| Compound | Case | Functional | Remark | Result |
|---|---|---|---|---|
| SrTiO3–BaZrO3 perovskite superlattice with (110) orientation | 3 and 1 cation planes in turn, stress-free, space group Pmc21, pseudocubic axes a ≤ b | PBEsol on r2SCAN+rVV10 geometries | not checked against measurements | mean Born effective charge of O along a -3.10 e; mean Born effective charge of O along b -3.10 e; mean Born effective charge of O along c -2.78 e |
| layered Ruddlesden-Popper perovskite Ca3Hf2O7 | (001) film at -2% biaxial strain, space group Cmc21, the ideal Ruddlesden-Popper cell's axes a ≤ b | PBEsol on r2SCAN+rVV10 geometries | not checked against measurements | mean Born effective charge of O along a -2.62 e; mean Born effective charge of O along b -2.62 e; mean Born effective charge of O along c -2.53 e |
| TiO2:Al (rutile, 2 Al_Ti + 1 V_O in 8 f.u.) | (100) epilayer, +1% biaxial strain, most stable atomic arrangement identified, sp. gr. P1, crystallographic axes of ideal rutile | PBEsol on r2SCAN+rVV10 geometries | not checked against measurements | mean Born effective charge of O along a -2.50 e; mean Born effective charge of O along b -2.56 e; mean Born effective charge of O along c -3.01 e |
| TiO2:Dy (rutile, 2 Dy_Ti + 1 V_O in 8 f.u.) | stress-free Imm2 phase, lowest-energy configuration sampled, parent rutile axes ordered a ≤ b | PBEsol on r2SCAN+rVV10 geometries | not checked against measurements | mean Born effective charge of O along a -2.61 e; mean Born effective charge of O along b -2.61 e; mean Born effective charge of O along c -3.01 e |
| CaTiO3 (perovskite, 8 f.u. cell, 4 La in place of Ca, 4 Ga in place of Ti) | space group P1, single quasi-random configuration, relaxed stress-free cell, referred to pseudocubic axes a ≤ b ≤ c | PBEsol on r2SCAN+rVV10 geometries | not checked against measurements | mean Born effective charge of O along a -2.75 e; mean Born effective charge of O along b -2.74 e; mean Born effective charge of O along c -2.76 e |
| (Sc, F) co-doped anatase TiO2 (1 Sc_Ti + 1 F_O in 8 f.u.) | lowest arrangement found, stress-free, space group Cmm2, the ideal anatase cell's axes a ≤ b | PBEsol on r2SCAN+rVV10 geometries | not checked against measurements | mean Born effective charge of O along a -2.88 e; mean Born effective charge of O along b -3.28 e; mean Born effective charge of O along c -2.80 e; mean Born effective charge of F along a -3.21 e; mean Born effective charge of F along b -0.81 e; mean Born effective charge of F along c -1.17 e |
| BaTiO3 perovskite | (111) film clamped to the lattice of SrRuO3, space group R3m, pseudocubic axes a ≤ b ≤ c | PBEsol on r2SCAN+rVV10 geometries | not checked against measurements | mean Born effective charge of O along a -3.13 e; mean Born effective charge of O along b -3.13 e; mean Born effective charge of O along c -3.14 e |
| perovskite DyAlO3 | stress-free, space group Pnma, pseudocubic axes a ≤ b ≤ c | PBEsol on r2SCAN+rVV10 geometries | not checked against measurements | mean Born effective charge of O along a -2.23 e; mean Born effective charge of O along b -2.31 e; mean Born effective charge of O along c -2.31 e |
| rutile TiO2 supercell (8 formula units) containing 2 oxygen vacancies and 4 In substituting for Ti | lowest arrangement found, stress-free, space group Imma, the ideal rutile cell's axes a ≤ b | PBEsol on r2SCAN+rVV10 geometries | not checked against measurements; the rutile cell is probably only metastable | mean Born effective charge of O along a -2.25 e; mean Born effective charge of O along b -2.25 e; mean Born effective charge of O along c -2.57 e |
| superlattice built from repeated rutile TiO2/SnO2 (110) bilayers | 1 cation planes alternating with 1, at zero stress, Pm space group, undistorted rutile axes ordered a ≤ b | PBEsol on r2SCAN+rVV10 geometries | not checked against measurements | mean Born effective charge of O along a -2.38 e; mean Born effective charge of O along b -2.38 e; mean Born effective charge of O along c -2.89 e |
| layered Ruddlesden-Popper perovskite Ba2HfO4 | I4/mmm film, (001) orientation, biaxial strain of -2%, a ≤ b along the ideal Ruddlesden-Popper axes | PBEsol on r2SCAN+rVV10 geometries | not checked against measurements | mean Born effective charge of O along a -2.77 e; mean Born effective charge of O along b -2.77 e; mean Born effective charge of O along c -2.68 e |
| TiO2 in the rutile structure with Ga on 2 of the Ti sites and Cl on 2 of the O sites in 8 formula units | space group Cm, lowest-energy configuration sampled, fully relaxed at zero pressure, a ≤ b in the parent rutile frame | PBEsol on r2SCAN+rVV10 geometries | not checked against measurements | mean Born effective charge of O along a -2.47 e; mean Born effective charge of O along b -2.47 e; mean Born effective charge of O along c -3.15 e; mean Born effective charge of Cl along a -1.34 e; mean Born effective charge of Cl along b -1.34 e; mean Born effective charge of Cl along c -1.27 e |
| TiO2:Al (rutile, 2 Al_Ti + 1 V_O in 8 f.u.) | Cm configuration, lowest in energy of those found, (110) film with in-plane lattice 50% of the way from unstrained to IrO2-matched, axes in the ideal rutile setting, b ≥ a | PBEsol on r2SCAN+rVV10 geometries | not checked against measurements | mean Born effective charge of O along a -2.57 e; mean Born effective charge of O along b -2.57 e; mean Born effective charge of O along c -2.95 e |
| Be-doped rock-salt MgO (1 Be replacing Mg in 16 formula units) | (001) film clamped to the lattice of TiN, space group Cm, pseudocubic axes a ≤ b | PBEsol on r2SCAN+rVV10 geometries | not checked against measurements | mean Born effective charge of O along a -1.98 e; mean Born effective charge of O along b -1.98 e; mean Born effective charge of O along c -1.96 e |
| anatase-phase TiO2 with 2 La substituted for Ti and 1 O atom removed in a cell of 16 formula units | most stable arrangement identified, P1 cell fully relaxed at 0 GPa, ideal anatase axis convention with a ≤ b | PBEsol on r2SCAN+rVV10 geometries | not checked against measurements; the anatase cell is partly reconstructed; functionals give different space groups | mean Born effective charge of O along a -3.11 e; mean Born effective charge of O along b -2.88 e; mean Born effective charge of O along c -2.70 e |
| Hf-substituted rutile TiO2 (1 Hf_Ti per 8-f.u. cell) | (101) film commensurately strained to IrO2, P-1 symmetry, axes in the ideal rutile setting | PBEsol on r2SCAN+rVV10 geometries | not checked against measurements; for one orientation of the dopants | mean Born effective charge of O along a -3.16 e; mean Born effective charge of O along b -2.99 e; mean Born effective charge of O along c -3.66 e |
| BaTiO3 perovskite | (001) epilayer, +3% equibiaxial strain, Amm2, pseudocubic axes chosen so that a ≤ b | PBEsol on r2SCAN+rVV10 geometries | not checked against measurements | mean Born effective charge of O along a -2.69 e; mean Born effective charge of O along b -2.69 e; mean Born effective charge of O along c -3.14 e |
| superlattice built from repeated rutile TiO2/SiO2 (110) bilayers | 3 and 1 cation planes in turn, stress-free, space group Pmma, the ideal rutile cell's axes a ≤ b | PBEsol on r2SCAN+rVV10 geometries | not checked against measurements; functionals give different space groups | mean Born effective charge of O along a -2.74 e; mean Born effective charge of O along b -2.74 e; mean Born effective charge of O along c -3.41 e |
| BaZrO3 perovskite | (001) film at +1% biaxial strain, space group Fmmm, pseudocubic axes a ≤ b | PBEsol on r2SCAN+rVV10 geometries | not checked against measurements; its symmetry isn't settled | mean Born effective charge of O along a -2.94 e; mean Born effective charge of O along b -2.92 e; mean Born effective charge of O along c -2.98 e |
| superlattice built from repeated rutile TiO2/GeO2 (110) bilayers | 1 and 1 cation planes in turn, stress-free, space group Pmmm, the ideal rutile cell's axes a ≤ b | PBEsol on r2SCAN+rVV10 geometries | not checked against measurements | mean Born effective charge of O along a -2.54 e; mean Born effective charge of O along b -2.54 e; mean Born effective charge of O along c -3.02 e |
| anatase (TiO2)_8 containing 5 substitutional Ge at Ti positions | single SQS, zero stress, space group P2, ideal anatase axes with a ≤ b | PBEsol on r2SCAN+rVV10 geometries | not checked against measurements | mean Born effective charge of O along a -2.43 e; mean Born effective charge of O along b -2.43 e; mean Born effective charge of O along c -2.28 e |
| TiO2:Al (rutile, 2 Al_Ti + 1 V_O in 16 f.u.) | (101) epilayer, -2% biaxial strain, most stable atomic arrangement identified, sp. gr. P1, crystallographic axes of ideal rutile | PBEsol on r2SCAN+rVV10 geometries | not checked against measurements; the rutile cell can't hold a distortion that may lower it; for one orientation of the dopants | mean Born effective charge of O along a -2.81 e; mean Born effective charge of O along b -2.77 e; mean Born effective charge of O along c -3.42 e |
| SrTiO3 (perovskite, 4 f.u. cell, 1 La in place of Sr, 1 Al in place of Ti) | most stable configuration found, (001)-oriented film, -1% epitaxial strain, P2 symmetry, pseudocubic a ≤ b | PBEsol on r2SCAN+rVV10 geometries | not checked against measurements; for one orientation of the dopants | mean Born effective charge of O along a -2.91 e; mean Born effective charge of O along b -2.98 e; mean Born effective charge of O along c -2.94 e |
| layered Ruddlesden-Popper perovskite Sr3Ti2O7 | I4/mmm film, (001) orientation, biaxial strain of 0%, a ≤ b along the ideal Ruddlesden-Popper axes | PBEsol on r2SCAN+rVV10 geometries | not checked against measurements | mean Born effective charge of O along a -3.07 e; mean Born effective charge of O along b -3.07 e; mean Born effective charge of O along c -2.82 e |